* GaIn<sub>4</sub>P<sub>3</sub>Sb<sub>2</sub> in R3m, (11-20) plane strained biaxially by +0.8%: r²SCANh+SOC strain energy per atom 1.564 meV/atom, mean biaxial stress (tension positive) 1.073 GPa
* two-layer pseudowollastonite (CaSiO3) in C2/c, -1% biaxial strain in the (001) plane: DFT (PBEsol) strain energy per atom 0.932 meV/atom, mean biaxial stress (tension positive) -1.153 GPa
* Ge3Si5 in R3m, -1.6% uniaxial strain along [0001]: PET-OMAD-S (machine-learned potential) strain energy per atom 2.418 meV/atom, uniaxial stress (+ tensile, − compressive) -2.290 GPa
* ZnTe (zinc telluride), under uniaxial strain of -1.2% in the [110] direction: SG4 strain energy per atom 0.882 meV/atom, uniaxial stress (+ tensile, − compressive) -0.781 GPa